formula & case & method & remark & enthalpy minus the summed enthalpies of the isolated reactants, all at 298 K [kJ/mol] \\
\hline
encounter complex for gas-phase conversion of AlH(CH$_3$)$_2$ and SiH$_2$I$_2$ into AlH(CH$_3$)I and SiH$_2$ICH$_3$ by ligand exchange & singlet & r²SCAN-D4//ωB97X-D3(BJ) & not checked against measurements & -25.3 \\